First-principles data

V2TaNbO8 (Immm) by PBEsol (remark: doubtful: it includes the strain energy of another functional's geometry) -> formation energy from the elements -2.66 eV per atom
Br$_{2}$Pb (Cmce), ultrathin sheet, number of layers: 1 by rev-vdW-DF2 -> cleavage energy 0.16 J/m2
ordered Hf$_{0.75}$Zr$_{0.25}$O$_{2}$ (P$\bar{4}$m2), neutral Hf vacancy (site 1 of 2), 48-atom simulation cell by PBE -> total magnetic moment per cell 4.001 Bohr magnetons, maximum local spin moment 0.545 Bohr magnetons
N$_{2}$ScY (P4/mmm), (110)-oriented surface, slab thickness = 11.8 Å by r2SCAN+rVV10 -> conduction band minimum below the vacuum level 2.98 eV
ordered WS$_{0.75}$Se$_{1.25}$ (P3m1), neutral W vacancy (site 2 of 4), vs. pure elements, 36 atoms/cell by PBE+D3(BJ) -> formation energy 5.32 eV
fluorite CaF$_{2}$ by LDA -> a-axis lattice constant 5.325 angstrom, mass density 3.434 g/cc, mean NN distance 2.306 angstrom, shortest interatomic distance d$_{min}$ 2.306 angstrom [observed: a = 5.46 Å (cubic), density 3.18 g/cm³ (cubic, 293 K)]
zinc-blende Si$_{0.5}$Ge$_{0.5}$ (F$\bar{4}$3m), (110)-oriented surface, hydrogen-terminated film, 9.9 Å thick by HSE06@PBE -> IP 4.88 eV
AgBiIP (R3m), (11$\bar{2}$0)-oriented surface, slab thickness = 6.1 Å by PBEsol+D3(BJ) -> calculated energy gap 0.00 eV
SiGe2N4 (P21/m) by PBE -> formation energy from the elements -0.38 eV per atom
CN$_{3}$Nb$_{2}$V$_{2}$ (Imm2) by PBEsol -> formation energy from the elements -1.03 eV per atom
Se$_{4}$SnTi (C2/m), ultrathin sheet, number of layers: 1 by PET-OMat-S (machine-learned potential) (remark: doubtful: it includes the strain energy of another functional's geometry) -> formation energy from the elements -0.67 eV per atom
Cd5ZnSe6 (R3), neutral Se vacancy (site 1 of 4), 24-atom cell, from the pure elements by r2SCAN (remark: doubtful: it includes the strain energy of another functional's geometry) -> formation energy 3.31 eV
CoCu$_{2}$Ni$_{2}$ (I4/mmm), (110)-oriented surface, slab thickness = 3.5 Å by PBEsol -> density of electronic states g(E) within roughly 0.2 eV on either side of the Fermi level 1.080 states/eV per atom, spin polarization ratio near the Fermi energy -61.03 %, maximum local spin moment 1.842 Bohr magnetons
costibite CoSbS (Pmn21) by PBE (remark: doubtful) -> density of electronic states g(E) within roughly 0.2 eV on either side of the Fermi level 0.203 states/eV per atom
L12 Pd3Pt (Pm-3m) by SevenNet-0 (machine-learned potential) -> G$_{VRH}$ 46.37 GPa, Hill-averaged Young's modulus 127.6 GPa, mixing enthalpy (reference states: Pd and Pt, both in space group Fm$\bar{3}$m) -15.61 meV per atom, isotropic Poisson ratio (VRH) 0.376, longitudinal sound velocity v$_{l}$ (polycrystalline) 4.114 km/s, S-wave velocity of the polycrystalline material 1.834 km/s
CoGa2O4 (Fd-3m), neutral Li interstitial, 28-atom cell, from the pure elements by PBEsol (remark: doubtful: it includes the strain energy of another functional's geometry) -> formation energy -0.06 eV